With rSCAN, we obtain for a neutral Bi antisite on the Au site (BiAu) in Au2Bi (space group Fd-3m, no. 227) (24-atom host supercell, Bi-rich regime) (remark: doubtful: it includes the strain energy of another functional's geometry) a defect formation energy of 1.44 eV.
Calculations on a neutral Ta antisite on the Zr site (TaZr) in ZrTaN2 (space group P-6m2, no. 187) (36-atom supercell, referenced to the pure elements) with PBEsol yield a defect formation energy of 1.38 eV.
With PBEsol, we obtain for a neutral vacancy on the O sublattice (VO) (next to 1 Ge and 2 Sn) in SnGeO4 (space group Pnc2, no. 30) (24-atom supercell, referenced to the pure elements) a defect formation energy of 3.77 eV.
With revPBE, we obtain for a neutral Ti-on-Zr antisite in ZrTiC2 (space group R-3m) (28-atom cell, from the pure elements) (remark: doubtful: it includes the strain energy of another functional's geometry) a defect formation energy of -0.11 eV.
With PBEsol, we obtain for neutral interstitial Pb (Pb_i) in BaPbTi2O6 (space group P4mm, no. 99) (30-atom supercell, referenced to the pure elements) a defect formation energy of 7.25 eV.
Calculations on neutral interstitial C (C_i) in pyrite-type silicon diarsenide (24-atom host supercell, As-rich regime) with PET-OMat-S (machine-learned potential) yield a defect formation energy of 2.39 eV.
With MACE-MPA-0 (machine-learned potential), we obtain for a neutral vacancy on the Mg sublattice (VMg) (site 2 of 2) in Mg2GeSiN4 (space group Pc, no. 7) (32-atom supercell, referenced to the pure elements) a defect formation energy of 5.71 eV.
Calculations on a neutral vacancy on the Zn sublattice (VZn) (site 2 of 2) in Hg2Zn2S3Se (space group P3m1, no. 156) (32-atom supercell, referenced to the pure elements) with SevenNet-0 (machine-learned potential) yield a defect formation energy of 2.90 eV.
With PBEsol, we obtain for a neutral vacancy on the Nb sublattice (VNb) in TiNbO4 (space group Cmmm, no. 65) (24-atom supercell, referenced to the pure elements) (remark: doubtful: it includes the strain energy of another functional's geometry) a defect formation energy of 4.90 eV.
Calculations on a neutral Hg antisite on the Cd site (HgCd) in CdHgSe2 (space group P3m1, no. 156) (36-atom supercell, referenced to the pure elements) with PBE yield a defect formation energy of 0.85 eV.
With rev-vdW-DF2, we obtain for a neutral vacancy on the S sublattice (VS) (site 1 of 3) in HfTaS3Se (space group P3m1, no. 156) (24-atom supercell, referenced to the pure elements) (remark: doubtful: it includes the strain energy of another functional's geometry) a defect formation energy of 3.91 eV.
With PET-OMat-S (machine-learned potential), we obtain for a neutral vacancy on the Ta sublattice (VTa) (site 1 of 3) in Ta3Al5 (space group P4/mmm, no. 123) (32-atom host supercell, Ta-rich regime) a defect formation energy of 1.61 eV.
Calculations on a neutral vacancy on the Te sublattice (VTe) in Na2Li2TeSe (space group R3m, no. 160) (24-atom supercell, referenced to the pure elements) with PBE+D3(BJ) (remark: doubtful: it includes the strain energy of another functional's geometry) yield a defect formation energy of 3.25 eV.
With PBE, we obtain for a neutral Mg antisite on the Zr site (MgZr) in Mg2ZrTiS6 (space group R3, no. 146) (40-atom supercell, referenced to the pure elements) a defect formation energy of 3.81 eV.
Calculations on neutral interstitial F (F_i) in GaAlO3 (space group R32, no. 155) (40-atom supercell, referenced to the pure elements) with RPBE (remark: doubtful: it includes the strain energy of another functional's geometry) yield a defect formation energy of 3.52 eV.
With rSCAN, we obtain for a neutral vacancy on the Ti sublattice (VTi) in alpha-PbO2-type titanium dioxide (24-atom host supercell, O-rich regime) (remark: doubtful: it includes the strain energy of another functional's geometry) a defect formation energy of 6.21 eV.